Ge3Si2Sn5 (Cm) (biaxial ε∥ = +1%, (001) plane) was studied in GFN1-xTB (tight binding), where its average volume per atom equals 28.2 Å³ per atom.
WSSe (P3m1) (+0.75% uniaxial strain along [11-20]) was studied in GFN1-xTB (tight binding), where its average volume per atom equals 18.0 Å³ per atom.